Simulation summary

Q: What does DFT (PBEsol) give for YGaN2 (P4/mmm)?
A: The ΔE_f is -0.78 eV/atom.

Q: What does rev-vdW-DF2 give for TiNbCN (P4/mmm)?
A: The ΔE_f is -1.27 eV/atom.

Q: What does DFT (PBEsol) give for Sr2F3Cl (R3m)?
A: The ΔE_f is -3.56 eV/atom.

Q: What does DFT (PBEsol) give for Ge3SeTe2 (C2/m)?
A: The ΔE_f is -0.14 eV/atom.

Task: estimate the DFT (r2SCAN) result for Li2SrTa2Se7 (I4/mmm) (remark: doubtful: it includes the strain energy of another functional's geometry).
Answer: ΔE_f -1.06 eV/atom

Q: What does PET-MAD-S 1.6 (machine-learned potential) give for cubic NbN?
A: The ΔE_f is -1.13 eV/atom.
As measured, NbN (phase not stated) has a formation enthalpy of -235.1 kJ/mol (298 K).

Task: estimate the RPBE result for Pt5AgCu3Al3 (P2/m) (remark: doubtful: it includes the strain energy of another functional's geometry).
Answer: ΔE_f -0.59 eV/atom

Task: estimate the DFT (PBE) result for In2AsSb (P-4m2).
Answer: ΔE_f -0.16 eV/atom

Task: estimate the DFT (PBE) result for AlIn3Sb4 (P-43m).
Answer: ΔE_f -0.13 eV/atom

Q: What does PBEsol+D3(BJ)-ATM give for Mg2TlAl (F-43m)?
A: The ΔE_f is 0.12 eV/atom.

Task: estimate the optB86b-vdW result for CuSn2ZnO4 (P4/nmm) (remark: doubtful: it includes the strain energy of another functional's geometry).
Answer: ΔE_f -1.19 eV/atom

Q: What does SevenNet-l3i5 (machine-learned potential) give for fluorite-type SnO2?
A: The ΔE_f is -1.40 eV/atom.
Experiment gives SnO2 (tetragonal, P42/mnm) a formation enthalpy of -577.63 kJ/mol (298 K).

Task: estimate the DFT (PBEsol) result for CuSn4 (I4/mmm).
Answer: ΔE_f 0.07 eV/atom

Task: estimate the DFT (r2SCAN) result for Sc2GaN3 (P3m1) (P3m1 order with 17% unlike pairs).
Answer: ΔE_f -1.46 eV/atom

Task: estimate the DFT (PBE) result for Ni3PbSn (R-3m).
Answer: ΔE_f -0.06 eV/atom

Task: estimate the DFT (PBE) result for Ru4GeSi3 (R3).
Answer: ΔE_f -0.53 eV/atom

Q: What does rev-vdW-DF2 give for Ge2BiInTe5 (R3m)?
A: The ΔE_f is -0.16 eV/atom.

Task: estimate the PET-OMat-S (machine-learned potential) result for a two-dimensional (2D) nanosheet of In2SeS.
Answer: ΔE_f -0.53 eV/atom

Task: estimate the PET-OMat-S (machine-learned potential) result for IrCuGe2 (Pnnm).
Answer: ΔE_f -0.15 eV/atom

Q: What does DFT (PBEsol) give for CdZn3Se4 (P-43m)?
A: The ΔE_f is -0.63 eV/atom.

Q: What does AM05 give for NiSnO3 (R-3) (remark: doubtful: it includes the strain energy of another functional's geometry)?
A: The ΔE_f is -1.10 eV/atom.

Q: What does DFT (PBEsol) give for PbSi3C2Ge2 (Pm)?
A: The ΔE_f is 0.39 eV/atom.

Q: What does DFT (r2SCAN) give for CaPbSe2 (R-3m) (remark: doubtful: it includes the strain energy of another functional's geometry)?
A: The ΔE_f is -1.47 eV/atom.

Q: What does PBE+D3(BJ) give for ZrTiTe4 (P-3m1)?
A: The ΔE_f is -0.79 eV/atom.

Task: estimate the r2SCAN+rVV10 result for LaIrGe3 (I4mm) (remark: doubtful: it includes the strain energy of another functional's geometry).
Answer: ΔE_f -0.80 eV/atom

Task: estimate the PBE+D3(BJ) result for In3Ga4AlAs8 (Pm) (remark: doubtful: it includes the strain energy of another functional's geometry).
Answer: ΔE_f -0.25 eV/atom

Task: estimate the SevenNet-l3i5 (machine-learned potential) result for KSrZrNbO6 (F-43m).
Answer: ΔE_f -2.84 eV/atom

Q: What does DFT (PBE) give for SrMnF4 (I4/mcm)?
A: The ΔE_f is -3.10 eV/atom.

Task: estimate the r2SCAN+D3(BJ) result for Ag5PS4I2 (Amm2).
Answer: ΔE_f -0.33 eV/atom

Task: estimate the MACE-MPA-0 (machine-learned potential) result for VMn2Hf (Fm-3m).
Answer: ΔE_f -0.19 eV/atom

Task: estimate the MACE-MPA-0 (machine-learned potential) result for MnFe2Ni3 (Pmmm).
Answer: ΔE_f -0.05 eV/atom

Q: What does DFT (PBE) give for Nb2VGe2 (P4/mbm)?
A: The ΔE_f is -0.36 eV/atom.